Task: estimate the optPBE-vdW result for MgRh₂Y₂ (Immm) (at 3 GPa).
Answer: density of states within about 0.2 eV of the Fermi energy 0.532 states/eV per atom

Q: What does PBEsol+D3 give for BPSi₂ (I4̄2d) (at 4 GPa) (remark: without LO-TO splitting)?
A: The highest optical phonon frequency at Γ is 810 cm-1.

Task: estimate the LDA result for HfGe2TiO8 (Cmmm).
Answer: volume per atom 10 Å³/atom

Q: What does HISS give for GeS₂Se₂Sn (Cm)?
A: The calculated energy gap is 1.3 eV.

Q: What does PBEsol give for BiF₆Sc (R3̄)?
A: The bulk modulus K is 8 GPa.

Task: estimate the PBE0-1/3 result for BeN₂Sr₂ (I4/mmm) (fixed Ca₂BeN₂ cell).
Answer: calculated smallest direct gap 3.377 eV

Task: estimate the PET-OMAD-S (machine-learned potential) result for Hg₃S₃TeZn (R3m).
Answer: volume per atom 26 Å³/atom

Q: What does optB88-vdW give for Bi₂MgSn₂ (Cmc2₁)?
A: The density of states within about 0.2 eV of the Fermi energy is 0.360 states/eV per atom.

Task: estimate the HSE06 result for NiPt₂Ti (I4/mmm).
Answer: calculated energy gap 0.0 eV

Q: What does PBEsol give for O₈Si₂TiW (Imm2) (remark: doubtful: the cell and its end members may not have kept one structure)?
A: The E_mix (ref. WSiO₄ and TiSiO₄, both I41md) is -8.648 meV per atom.

Task: estimate the PBEsol result for BeCdSeTe (Pmm2) (uniaxially strained by +0.5% along [001]) (remark: doubtful).
Answer: average electronic part of the relative permittivity 7.950 and n_avg (long-wavelength limit, mean over directions) 2.820

Q: What does vdW-DF-cx give for HfPtSe₆Zr (P3m1) (+1.12% shear deformation between [112̄0] and [11̄00]) (remark: doubtful: the gap is so narrow that the bands may be crossed or inverted)?
A: The calculated smallest direct gap is 0.804 eV.

Task: estimate the HSE06+BSE result for Ba₂LuO₆Sb (Fm3̄m).
Answer: BSE refractive index at 589 nm 2.091

Task: estimate the rev-vdW-DF2 result for AlBaGaSe₄ (P4/nbm) (+1.5% (001) biaxial strain).
Answer: calculated smallest direct gap 2.006 eV

Task: estimate the PET-MAD-S 1.6 (machine-learned potential) result for Bi₂CdK₂Sn (P3m1).
Answer: C44 5.25 GPa and polycrystalline Poisson's ratio ν (Hill average) 0.290

Q: What does HSE06 give for InMg₂NaS₃Se (Cm)?
A: The density ρ is 2.945 g/cm^3, the mean nearest-neighbor separation is 2.509 Å, the lattice constant a is 8.461 Å, the b-axis length is 8.564 Å, the lattice constant c is 7.001 Å and the angle between the a and c axes of the conventional cell is 126.5 degrees.

Task: estimate the MACE-MPA-0 (machine-learned potential) result for HfNi₂Si₂ (I4/mmm) (remark: without LO-TO splitting).
Answer: highest optical phonon frequency at Γ 482 cm-1

Task: estimate the r2SCAN0 result for Cs2Li2ThO4 (C2/m) (on the lattice of Rb2Li2ThO4).
Answer: calculated smallest direct gap 5.118 eV

Q: What does LDA give for CGeNbTi (P6̄m2)?
A: The density of states within about 0.2 eV of the Fermi energy is 0.559 states/eV per atom.

Q: What does r2SCAN+D3(BJ) give for BMg₂ (R3̄m)?
A: The calculated energy gap is 0.0 eV.

Q: What does MACE-MPA-0 (machine-learned potential) give for In₃La₄Ni (Pmm2) (remark: without LO-TO splitting)?
A: The highest optical phonon frequency at Γ is 150 cm-1.

Q: What does HSE06 give for W3MoSe8 (P-6m2) (-1.2% biaxial strain in the (0001) plane)?
A: The calculated energy gap is 1.5 eV.

Q: What does PBEsol give for MoCuPt (I4mm)?
A: The ρ(300 K) is 14 micro-ohm cm.

Task: estimate the PET-MAD-S 1.6 (machine-learned potential) result for Ag₂MgS₄Si (I4̄).
Answer: E_f -0.8 eV/atom

Q: What does MACE-MPA-0 (machine-learned potential) give for GeMgRb₂Te₄ (I4̄2m) (+1.6% (100) biaxial strain)?
A: The strain-induced change in total energy is 1.889 meV per atom and the average of the two in-plane principal stresses (tension taken as positive) is 0.497 GPa.

Q: What does r2SCAN give for CaScZn4 (Pmmm) (+1% biaxial strain in the (001) plane) (remark: without LO-TO splitting)?
A: The highest optical phonon frequency at Γ is 226 cm-1.

Task: estimate the PBEsol result for BaBr₄Ca₂I₂ (C2) (remark: doubtful).
Answer: directionally averaged hole effective mass (harmonic mean) 3.044 mₑ

Q: What does MVS give for CaF₆LiSc (P3) (remark: doubtful)?
A: The directionally averaged hole effective mass (harmonic mean) is 4.381 mₑ.

Task: estimate the r2SCAN result for AlO₄W (C2/m).
Answer: calculated smallest direct gap 1.449 eV

Q: What does MACE-MPA-0 (machine-learned potential) give for AlAuHf (P6̄m2)?
A: The C44 is 60.73 GPa, the polycrystalline Poisson's ratio ν (Hill average) is 0.302, the longitudinal wave speed cL in a polycrystal is 4.348 km/s, the isotropic aggregate VS is 2.317 km/s and the θD from elastic constants is 293.0 K.

Task: estimate the r2SCAN+rVV10 result for C₃ScZr₅ (Cm).
Answer: E_f -0.7 eV/atom

Task: estimate the rev-vdW-DF2 result for BaGePdSi₂ (I4mm).
Answer: density of states within about 0.2 eV of the Fermi energy 0.356 states/eV per atom